PBEsol run on tetragonal Ti4CN3 (#123), neutral titanium vacancy (V_Ti) (next to 4 C and 2 N), 32-atom cell finished: mean outward shift of the defect site's first shell of neighbours = 0.043 Å, largest shift of a host atom = 0.108 Å
rigid-ion Morse (force field) run on rhombohedral ScAlO3 (#148) (remark: without LO-TO splitting) finished: highest zone-center phonon frequency = 844 cm-1
PBE run on hexagonal GeO2, nitrogen-on-oxygen substitution (N_O), 16.7% N finished: net spin moment of the cell = 1 μB, largest spin moment on one atom = 0.966 μB
PBEsol run on orthorhombic NaLiS3 (#36) (remark: doubtful) finished: mean electron effective mass = 0.41 m_e